DFT results

Task: estimate the HSE06 result for the (110) surface of Pd2InGa (space group P4/mmm, no. 123) (6.5 Å thick layer) (remark: doubtful: it includes the strain energy of another functional's geometry).
Answer: specific surface energy 1.0 J m⁻²